First-principles data

1. amorphous SiO2 with a surface OH density of 4.1 nm⁻², band of the C-C stretch of CH bonded to two C (mixed with the bend of CH bonded to two C; the highest in wavenumber of 4 such; 2 modes per cell) at the reacting site after the step O-H* + SiPh(OMe)3 → O-SiPh(OMe)2* + MeOH, cell area 1.5 nm²: rev-vdW-DF2 (remark: one small patch, and a learned potential made the glass; the product may have lower forms) ⟨d⟩ of the stretching bonds 1.399 angstrom
2. clean Si(111)-2×2 with adatoms, band of the symmetric Si-H stretch of SiH2 bonded to Cl and Si (one mode per cell) at the reacting site after the step SiH2Cl2(g) → SiH2Cl* + Cl* (at an adatom and the nearest rest atom (bare Si and bare Si)), 1.5 nm² cell: rev-vdW-DF2 (remark: the product may have lower forms) ⟨d⟩ of the stretching bonds 1.496 angstrom